Q: What does HSE06 give for Mg-Sn co-doped wurtzite GaN with 8.33% Mg and 8.33% Sn on the cation sites (fully relaxed Ga40Mg4Sn4N48 supercell, one special quasi-random structure) (remark: the same calculation in r2SCAN+rVV10 missed its lab check)?
A: The ion-clamped dielectric constant perpendicular to c is 5.18 and the out-of-plane optical dielectric constant (parallel to c) is 5.34.

Task: estimate the r2SCAN+rVV10 result for Ca-Ta co-doped wurtzite AlN with 4.17% Ca and 2.08% Ta on the cation sites (fully relaxed Al45Ca2TaN48 supercell, one special quasi-random structure) (remark: this method missed its lab check).
Answer: ion-clamped dielectric constant perpendicular to c 4.36 and out-of-plane optical dielectric constant (parallel to c) 4.57

Task: estimate the HSE06 result for wurtzite AlN with Yb on 16.7% of the cation sites (stress-free, one quasi-random Al40Yb8N48 cell) (remark: the same calculation in r2SCAN+rVV10 missed its lab check).
Answer: ion-clamped dielectric constant perpendicular to c 4.50 and out-of-plane optical dielectric constant (parallel to c) 4.66

Task: estimate the r²SCAN result for wurtzite AlN with In on 12.5% of the cation sites and La on 12.5% of the cation sites (stress-free, one quasi-random Al36In6La6N48 cell) (remark: the same calculation in r2SCAN+rVV10 missed its lab check).
Answer: ion-clamped dielectric constant perpendicular to c 5.20 and out-of-plane optical dielectric constant (parallel to c) 5.35